Simulation summary

Compound	Space group	Case	Method	Phonon frequency at 50% of cumulative κ_lat (grain size 100 nm) [1/cm]	Phonon frequency at 90% of cumulative κ_lat (grain size 100 nm) [1/cm]
monoclinic BaCo3O6	C2/m	at 600 K	r2SCAN+U	221	371